Computed values

| crystal | space group | system | method | remark | result | lab value |
|---|---|---|---|---|---|---|
| Ti2Si3 | P63/mmc, hexagonal | - | LDA | - | density of states within about 0.2 eV of the Fermi energy 0.461 states/eV per atom | - |
| Dion–Jacobson layered perovskite CsSr2Nb3O10 | - | - | LDA | - | computed band gap Eg 1.38 eV | - |
| HgSiAsH | P3m1, trigonal | - | rev-vdW-DF2 | doubtful | direction-averaged hole mass mh (harmonic mean) 0.253 m₀ | - |
| LaNi2Mg | R-3m, rhombohedral | - | r2SCAN+SOC | - | density of states within about 0.2 eV of the Fermi energy 0.603 states/eV per atom; mean Fermi velocity ⟨vF⟩ 3.582 10⁵ m/s | - |
| aluminium vanadate (AlVO4) | P2/c, monoclinic | - | TASK | doubtful | direction-averaged hole mass mh (harmonic mean) 1.088 m₀ | - |
| greenockite (cadmium sulphide) | - | +2% uniaxial strain along [0001] | PBEsol | - | strain energy 2.051 meV per atom; axial stress under uniaxial loading (tensile positive) 1.366 GPa | - |
| Pd3In | P63/mmc, hexagonal | - | PBEsol | - | bulk modulus B 172 GPa | - |
| CdCN2 | R-3m | -0.75% uniaxial strain along [1-100] | PBEsol | - | computed band gap Eg 2.25 eV | - |
| Hf2TaV3N6 | R32, rhombohedral | - | r2SCAN+SOC | - | density of states within about 0.4 eV of the Fermi energy 0.419 states/eV per atom | - |
| RhPdAs | F-43m, cubic | - | vdW-DF2 | - | density of states within about 0.2 eV of the Fermi energy 0.621 states/eV per atom; mean Fermi velocity ⟨vF⟩ 4.137 10⁵ m/s | - |
| chalcopyrite-type CuPN2 | - | - | M06 | - | computed band gap Eg 4.44 eV | - |
| Sc4HfTiIr6 | C2/m | +1% biaxial strain in the (100) plane, other dimensions held | HSEsol | - | density of states within about 0.4 eV of the Fermi energy 0.257 states/eV per atom; strain energy 5.074 meV per atom; average in-plane normal stress (+ tensile, − compressive) 4.880 GPa | - |
| NbW7 | P4/mmm | - | r2SCAN | doubtful | density of states within about 0.2 eV of the Fermi energy 0.338 states/eV per atom | - |
| wakefieldite (yttrium orthovanadate) | - | - | HSE06 | - | computed smallest direct gap 4.451 eV | band gap 3.7 eV (phosphor host, Eu activated) |
| In3Al4P4Sb3 | R3m, rhombohedral | - | r2SCAN+SOC | doubtful: it includes the strain energy of another functional's geometry | heat of formation -0.33 eV atom⁻¹ | - |
| B3 beryllium telluride | - | +4.5% shear strain between [110] and [001] | PET-OMAD-S (machine-learned potential) | - | strain energy 6.734 meV per atom; σ_shear 2.189 GPa | - |
| SrTl2O2 | R-3m, rhombohedral | - | HSE12 | - | computed band gap Eg 2.68 eV | - |
| Mg2Si2PSb3 | C2 | - | PBEsol0+SOC | - | bulk modulus B 58 GPa | - |
| K3RbGe2As4 | Cm, monoclinic | +1% uniaxial strain along [100] | PBEsol | - | volume 31.1 Å^3/atom | - |
| Na2Li2SnO4 | C2/m | - | SevenNet-l3i5+D3(BJ) (machine-learned potential) | - | volume 11.8 Å^3/atom | - |
| PbGe3 | P-4m2, tetragonal | on the lattice of SnGe3 | LAK | - | computed band gap Eg 0.00 eV | - |
| AsN2F5 | Immm | - | HSE06+D3(BJ) | - | computed band gap Eg 6.94 eV | - |
| SrCa3Te3S | Amm2, orthorhombic | - | PBEsol | - | heat of formation -1.77 eV atom⁻¹ | - |
| wurtzite MgSe | P63mc | -1% biaxial strain in the (0001) plane | PBEsol+D3(BJ) | - | strain energy 1.201 meV per atom; average in-plane normal stress (+ tensile, − compressive) -0.745 GPa | - |
| Ta3Mo2 | I4/mmm, tetragonal | - | HSE06 | - | heat of formation -0.19 eV atom⁻¹ | - |
| Au2In | Cmcm, orthorhombic | - | PBEsol+SOC | - | computed band gap Eg 0.00 eV | - |
| BaCa3Se4 | P4/mmm, tetragonal | at 4 GPa | PBEsol | - | volume 26.2 Å^3/atom | - |
| CuAgGeS2Te | Cm, monoclinic | -1.5% biaxial strain in the (010) plane | PET-MAD-S 1.6 (machine-learned potential) | without LO-TO splitting | maximum zone-center phonon frequency (no LO-TO splitting) 370 cm⁻¹ | - |
| Mg6TeS5 | Cm, monoclinic | - | B1WC | - | computed smallest direct gap 3.426 eV | - |
| CaTiF6 | Fm-3m | +2% uniaxial strain along [110] | N12 | - | one-third of the trace of the high-frequency dielectric tensor 2.079; orientationally averaged refractive index in the long-wavelength limit 1.442 | - |
| TiV2TaC4 | R3m, rhombohedral | - | BLYP | - | density of states within about 0.2 eV of the Fermi energy 0.456 states/eV per atom | - |
| CsLi2BiBr6 | R-3 | -1% biaxial strain in the (10-10) plane | SevenNet-0 (machine-learned potential) | - | volume 38.0 Å^3/atom | - |